HSE06 fit to orders, Monte Carlo run on monoclinic cobalt metaborate (C2/c, monoclinic), transition: Néel finished: Néel temperature T_N from a fit to HSE06 energies of magnetic orderings = 27 K
r2SCAN+rVV10 run on orthorhombic Cu2Mo2O5 (Pmma, orthorhombic) finished: computed band gap E_g = 0.00 eV
r2SCAN run on monoclinic Y3CoFe3O10 (C2/m, monoclinic) finished: ρ_calc = 5.14 g/cm^3, decomposition energy (negative if stable) = 42 meV atom⁻¹, cohesive energy of the solid = 6.08 eV per atom
r2SCAN run on monoclinic Zr2WN4 (P21, monoclinic) finished: computed band gap E_g = 0.39 eV
r2SCAN run on rhombohedral Rb2GeIr3O12 (R-3m, rhombohedral) finished: ρ_calc = 6.71 g/cm^3, decomposition energy (negative if stable) = 51 meV atom⁻¹, cohesive energy of the solid = 4.49 eV per atom, Fermi-level density of states = 0.28 per eV per atom
HSE06 run on famatinite Ga0.75Al0.25As finished: computed smallest valence-to-conduction band separation at the same k-point = 1.70 eV [observed: Ga0.75Al0.25As (alloy, F-43m): band gap 1.81 eV (film, 300 K, direct, reflectivity)]
r2SCAN+rVV10 run on tetragonal tantalum tetratelluride (P4/nbm, tetragonal) finished: heat of formation = -0.18 eV per atom
r2SCAN run on Li4Fe3CoAs4 (P-42m) finished: ρ_calc = 4.98 g/cm^3, decomposition energy (negative if stable) = 23 meV atom⁻¹, cohesive energy of the solid = 3.52 eV per atom